Calculated properties

formula, symmetry, case, method, result
CuMgAsO4, Cmcm, Li on Mg's site, "r²SCAN, against HSE06's band edges", defect acceptor level above the valence band edge 0.78 eV; deepest defect level measured from the nearest band edge 0.78 eV
palladium platinum silicide (PdPtSi2), "Pmn21, no. 31", -, r²SCAN, G-modulus 76 GPa; elastic modulus 199 GPa